DFT results

formula & space group & case & experiment & theory & remark & result \\
\hline
InAgSe$_2$ & No. 166 & arsenic substituting for silver, on 1 of 13 sublattice sites & undoped InAgSe2 (chalcopyrite, I-42d): band gap = 1.25 eV & DFT-HSE06 & - & computed max. energy gap near E$_F$ 0.306 eV; computed E$_{LUMO}$ − E$_{HOMO}$ 0.000 eV \\
AgRb$_5$O$_2$Te & No. 123 & lead substituting for silver, on 1 of 4 sublattice sites & - & DFT-HSE06 & doubtful & computed max. energy gap near E$_F$ 1.243 eV \\
PbCd2Te3 & P1 & - & - & DFT-HSE06 & - & computed max. energy gap near E$_F$ 1.524 eV; computed E$_{LUMO}$ − E$_{HOMO}$ 1.524 eV \\
cubic Lu$_2$Ge$_2$O$_7$ & - & - & - & DFT-HSE06 & - & computed max. energy gap near E$_F$ 5.296 eV; computed E$_{LUMO}$ − E$_{HOMO}$ 5.296 eV \\
BaMnF4 & Cmc21 & - & ordered moment = 4.8 μB (for Mn, neutron diffraction) & HISS & not the ground state & computed max. energy gap near E$_F$ 5.348 eV; computed E$_{LUMO}$ − E$_{HOMO}$ 5.348 eV; largest local spin magnetic moment μ$_{spin}$ 4.444 μB \\
Zn$_4$Mg$_2$S$_5$Se & No. 8 & gallium substituting for zinc (site 2 of 4), on 1 of 12 sublattice sites & - & DFT-HSE06 & - & computed max. energy gap near E$_F$ 2.227 eV; largest local spin magnetic moment μ$_{spin}$ 0.247 μB \\
InSc$_2$N$_3$ & No. 63 & tin substituting for indium, 25% Sn doping & - & DFT (LDA) & - & computed max. energy gap near E$_F$ 0.699 eV; computed E$_{LUMO}$ − E$_{HOMO}$ 0.000 eV \\
AlGa$_4$InSb$_6$ & No. 8 & neutral missing gallium atom (site 2 of 2), periodic cell with 36 atoms & - & DFT-HSE06 & - & computed max. energy gap near E$_F$ 0.536 eV; computed E$_{LUMO}$ − E$_{HOMO}$ 0.000 eV \\
Li$_3$PS$_4$ & No. 31 & antimony substituting for sulfur (site 1 of 3), on 1 of 16 sublattice sites & - & r2SCAN+rVV10 & - & computed max. energy gap near E$_F$ 1.036 eV; computed E$_{LUMO}$ − E$_{HOMO}$ 1.036 eV \\
ReVW$_2$S$_8$ & No. 25 & - & - & rVV10 & - & computed max. energy gap near E$_F$ 0.461 eV; computed E$_{LUMO}$ − E$_{HOMO}$ 0.461 eV \\
ordered Ga$_{0.5}$Al$_{0.5}$Sb & No. 122 & - & - & DFT-HSE06 & - & computed max. energy gap near E$_F$ 1.381 eV; computed E$_{LUMO}$ − E$_{HOMO}$ 1.381 eV \\
ordered In$_{0.2}$Ga$_{0.8}$P$_{0.8}$As$_{0.2}$ & No. 8 & - & - & DFT-HSE06 & - & computed max. energy gap near E$_F$ 2.085 eV; computed E$_{LUMO}$ − E$_{HOMO}$ 2.085 eV \\